DFT results

Crystal; Space group; Case; Theory; Remark; Result
CdSn5O6; Pmm2; substitutional N impurity at the O site (site 2 of 4), x_N = 8.33%; PBE+D3(BJ); -; density of states within about 0.4 eV of the Fermi level 0.115 states/eV per atom
Nb2WMoS8; P-6m2; -; PBE; doubtful; density of states within about 0.4 eV of the Fermi level 0.358 states/eV per atom
MgB2Si2; P21/c; neutral Mg vacancy, supercell size: 30 atoms; PBE; -; density of states within about 0.4 eV of the Fermi level 0.277 states/eV per atom
Pt3PdGe2Si2; Pm; -; r2SCAN; -; density of states within about 0.4 eV of the Fermi level 0.246 states/eV per atom
Hf3CN2; P2/m; substitutional O impurity at the N site (site 1 of 3), x_O = 25%; r2SCAN; -; density of states within about 0.4 eV of the Fermi level 0.267 states/eV per atom
MnNiP; Pnma; -; PBE; -; "density of states within about 0.4 eV of the Fermi level 0.582 states/eV per atom; spin polarisation near the Fermi level -44.28 %; largest spin moment on one atom 2.337 μB"
LaSbTe; Cmme; substitutional Pb impurity at the Sb site, 1 in every 8, with +0.8% equibiaxial strain parallel to (110) in the ordered crystal's frame; PBE; doubtful; density of states within about 0.4 eV of the Fermi level 0.264 states/eV per atom
Hf4AlGa; I422; -; RPBE; -; density of states within about 0.4 eV of the Fermi level 0.953 states/eV per atom